Simulation summary

(101) surface of α-cristobalite SiO₂ with 4.9 Q³ silanols per nm², reaction O-BH2* + H2O → O-BH(OH)* + H2 (co-reactant's ligand exchange; following O-H* + BH3 → O-BH2* + H2; the grafted B is bonded to one O of the surface), simulation cell of area 1.63 nm² by transition-state theory on rev-vdW-DF2//r2SCAN+rVV10 (remark: r2SCAN+rVV10 missed its lab check on barriers) => log10 of the rate constant of crossing the barrier in s⁻¹ (from the adsorbed state, 300 °C) 7.2, log10 of the rate constant of crossing the barrier in s⁻¹ (from the adsorbed state, 400 °C) 7.9